Computed values

## Pd₂Zn₃ in No. 164, +1% (0001) biaxial strain
r²SCAN results
strain normal to the (0001) plane: -0.705 %

## MnTeS₂ in No. 166, +2% (0001) biaxial strain
GGA-PBEsol results
strain normal to the (0001) plane: -1.034 %

## PdNi₅Te₆Se₂ in No. 160, +1% (0001) biaxial strain
r²SCAN results
strain normal to the (0001) plane: -0.982 %

## Pt₂AuSn₄ in No. 166, +3% (0001) biaxial strain
r²SCAN results
strain normal to the (0001) plane: -1.782 %

## ordered Hf₀.₅Zr₀.₅ in No. 187, +2% (0001) biaxial strain
r²SCAN results
strain normal to the (0001) plane: -1.250 %

## Sn9Si7 in P3m1, +0.75% biaxial strain in the (0001) plane
r²SCAN results
strain normal to the (0001) plane: -0.325 %

## AgSnSb in No. 156, -0.5% (0001) biaxial strain
r²SCAN results
strain normal to the (0001) plane: 0.925 %

## CdCN2 in R-3m, -2.4% biaxial strain in the (0001) plane
HSE results
strain normal to the (0001) plane: 1.438 %

## delafossite YCuO₂ in No. 166, +2% (0001) biaxial strain
HSE results
strain normal to the (0001) plane: -1.194 %

## AgSnGaF₆ in No. 143, -0.75% (0001) biaxial strain
r2SCAN+rVV10 results
strain normal to the (0001) plane: 0.641 %

## ordered Ga₀.₈₇₅Al₀.₁₂₅S in No. 156, +1% (0001) biaxial strain
HSE06+D3 results
strain normal to the (0001) plane: -0.480 %

## LaInS₂ in No. 166, +1.5% (0001) biaxial strain
HSE results
strain normal to the (0001) plane: -1.331 %

## KReBr₆ in No. 148, -1% (0001) biaxial strain
r²SCAN results
strain normal to the (0001) plane: 0.725 %

## Sc3VRu4 in R-3m, +1.5% biaxial strain in the (0001) plane
r²SCAN results
strain normal to the (0001) plane: -1.435 %

## CdGa4Sb4Se in R3m, -0.8% biaxial strain in the (0001) plane
HSE results
strain normal to the (0001) plane: 0.395 %

## PtCu₃Al₆ in No. 156, +2.4% (0001) biaxial strain
r²SCAN results
strain normal to the (0001) plane: -1.002 %

## Ni₅Cu in No. 187, +0.75% (0001) biaxial strain
GGA-PBEsol results
strain normal to the (0001) plane: -0.525 %

## Cu₃Se₂ in No. 155, +1.2% (0001) biaxial strain
r²SCAN results
strain normal to the (0001) plane: -1.520 %

## Sc2C in P-3m1, -2.25% biaxial strain in the (0001) plane
r²SCAN results
strain normal to the (0001) plane: 0.416 %

## HfMnC in P-62m, -2.4% biaxial strain in the (0001) plane
r²SCAN results
strain normal to the (0001) plane: 1.377 %

## PdPt₂Si₄ in No. 166, -0.8% (0001) biaxial strain
r²SCAN results
strain normal to the (0001) plane: 0.488 %

## Sr₃MgFe₂O₉ in No. 164, -3% (0001) biaxial strain
r²SCAN results
strain normal to the (0001) plane: 1.932 %

## Nb₂V₃Mo in No. 166, -3% (0001) biaxial strain
r²SCAN results
strain normal to the (0001) plane: 3.273 %

## Sc3TiSn2N2 in P3m1, -1.6% biaxial strain in the (0001) plane
r²SCAN results
strain normal to the (0001) plane: 0.777 %